Computed values

GGA-PBEsol predicts that cubic zinc selenide (at 2 GPa) has a mean high-frequency relative permittivity of 7.363, a mean long-wavelength refractive index of 2.713 and an optical birefringence (extraordinary minus ordinary) of 0.000. Experiment gives ZnSe (F-43m) at ambient pressure an electronic permittivity of 5.7. Experiment gives ZnSe (cubic, F-43m) at ambient pressure a refractive index of 2.6 (single crystal, at 633 nm). GGA-PBEsol gives IrAsTe [Pca2$_1$] (remark: doubtful) a mean high-frequency relative permittivity of 19.33, a directionally averaged lattice thermal conductivity κ$_L$ at 300 K of 21.48 W/m-K, an isotropic average of the lattice thermal conductivity tensor at 300 K in the absence of isotopic disorder of 22.09 W/m-K and a mean long-wavelength refractive index of 4.397. GGA-PBEsol gives LiNbIrGa [F-43m] (remark: doubtful) a mean high-frequency relative permittivity of 24.39 and a mean long-wavelength refractive index of 4.939. DFT-LDA predicts that NaCuSe [Cmcm] (at 8 GPa) has a mean high-frequency relative permittivity of 8.090 and a mean long-wavelength refractive index of 2.844. DFT-LDA predicts that GaPbIO$_6$ [P312] ((0001) plane strained biaxially by +1%, remaining dimensions unchanged) has a mean high-frequency relative permittivity of 4.581 and a mean long-wavelength refractive index of 2.140. r²SCAN predicts that InGaSe2 [Cc] (remark: doubtful) has a mean high-frequency relative permittivity of 9.446 and a mean long-wavelength refractive index of 3.073. DFT-LDA gives elpasolite K$_2$LiAlH$_6$ a mean high-frequency relative permittivity of 3.728, a mean long-wavelength refractive index of 1.931 and an optical birefringence (extraordinary minus ordinary) of 0.000. GGA-PBEsol gives CsRbLi$_2$I$_4$ [Imm2] a mean high-frequency relative permittivity of 3.213 and a mean long-wavelength refractive index of 1.793. r²SCAN gives Ba$_4$Tl$_3$InSb$_4$ [Cm] (remark: doubtful) a mean high-frequency relative permittivity of 12.50 and a mean long-wavelength refractive index of 3.536. r2SCAN+D3(BJ) gives KAgGa$_2$S$_4$ [I-42m] a mean high-frequency relative permittivity of 5.127 and a mean long-wavelength refractive index of 2.264. r²SCAN gives NaTe [P-1] (remark: doubtful: two programs disagree under PBEsol) a mean high-frequency relative permittivity of 8.071 and a mean long-wavelength refractive index of 2.841. r2SCAN+D3(BJ) gives orthorhombic MgSiN2 [Pna21] a mean high-frequency relative permittivity of 4.074 and a mean long-wavelength refractive index of 2.018. GGA-PBEsol gives KRb3Ag2Sb2 [Pm] (remark: doubtful) a mean high-frequency relative permittivity of 7.162 and a mean long-wavelength refractive index of 2.676. GGA-PBEsol predicts that Ba$_3$SeO$_6$ [R-3] has a mean high-frequency relative permittivity of 4.349, a mean long-wavelength refractive index of 2.085 and an optical birefringence (extraordinary minus ordinary) of -0.018. r2SCAN+D4 gives AlGaSSe$_2$ [Cc] a mean high-frequency relative permittivity of 4.724 and a mean long-wavelength refractive index of 2.174. GGA-PBEsol predicts that BaMgO$_2$ [Cmcm] has a mean high-frequency relative permittivity of 3.946, a directionally averaged lattice thermal conductivity κ$_L$ at 300 K of 5.448 W/m-K, an isotropic average of the lattice thermal conductivity tensor at 300 K in the absence of isotopic disorder of 5.499 W/m-K and a mean long-wavelength refractive index of 1.986. AM05 gives CaAgSbO$_4$ [I-4] (same cell size and shape as CaAgAsO$_4$) (remark: doubtful) a mean high-frequency relative permittivity of 3.665 and a mean long-wavelength refractive index of 1.914. r2SCAN+D3(BJ)-ATM gives PbCl2-type calcium fluoride a mean high-frequency relative permittivity of 2.330 and a mean long-wavelength refractive index of 1.526. In experiments on CaF2 (Fm-3m), the refractive index is 1.434 (average index). In experiments on CaF2 (fluorite, Fm-3m), the electronic permittivity is 2.06 (at optical frequencies). AK13 gives MgGa2HfO6 [R3] a mean high-frequency relative permittivity of 3.705, a mean long-wavelength refractive index of 1.925 and an optical birefringence (extraordinary minus ordinary) of -0.043. r²SCAN predicts that K$_2$LaYTe$_4$ [P2/m] has a mean high-frequency relative permittivity of 5.693 and a mean long-wavelength refractive index of 2.386. DFT-LDA predicts that AlPOTe$_2$Se [P1] (remark: doubtful) has a mean high-frequency relative permittivity of 7.198 and a mean long-wavelength refractive index of 2.683. r2SCAN+D3(BJ)-ATM predicts that RbLi2InBr4Cl2 [P-1] has a mean high-frequency relative permittivity of 2.779 and a mean long-wavelength refractive index of 1.667. DFT-LDA gives Cs$_2$Pb$_2$O$_3$ [R-3m] (remark: doubtful) a mean high-frequency relative permittivity of 5.122 and a mean long-wavelength refractive index of 2.263. N12 gives Ba2AuO2Cl [R-3m] (+2% biaxial strain in the (11-20) plane, other dimensions held) a mean high-frequency relative permittivity of 3.412 and a mean long-wavelength refractive index of 1.847. r2SCAN+D3(BJ) predicts that Cs2KYNb2O8 [P3m1] has a mean high-frequency relative permittivity of 3.155, a mean long-wavelength refractive index of 1.776 and an optical birefringence (extraordinary minus ordinary) of 0.009. r2SCAN+D3(BJ) gives Y$_2$ZrO$_5$ [Cmc2$_1$] (same cell size and shape as Bi$_2$ZrO$_5$) a mean high-frequency relative permittivity of 3.634 and a mean long-wavelength refractive index of 1.906. GGA-PBEsol gives KVOBr$_3$Cl [P1] ((001) plane strained biaxially by +1.5%, remaining dimensions unchanged) (remark: doubtful) a mean high-frequency relative permittivity of 4.761 and a mean long-wavelength refractive index of 2.182. r²SCAN predicts that ZrSi$_2$C$_3$ [P3m1] (remark: doubtful) has a mean high-frequency relative permittivity of 11.61 and a mean long-wavelength refractive index of 3.408. r2SCAN+D3(BJ)-ATM predicts that LiAgS [Cmme] has a mean high-frequency relative permittivity of 5.318 and a mean long-wavelength refractive index of 2.306. GGA-PBEsol predicts that LiCaP [P-62m] (remark: doubtful) has a mean high-frequency relative permittivity of 8.514 and a mean long-wavelength refractive index of 2.918. GGA-PBEsol predicts that LaScInN$_3$ [P2/m] (remark: doubtful) has a mean high-frequency relative permittivity of 11.05 and a mean long-wavelength refractive index of 3.324. r²SCAN predicts that YAgSe$_2$ [P3m1] has a mean high-frequency relative permittivity of 6.982 and a mean long-wavelength refractive index of 2.642.